crystal  symmetry  functional  mean first-shell distance ⟨R⟩ for the Mn site [Å]
Na2Mn3P2Cl2  C2/c, monoclinic  DFT (PBEsol)  2.447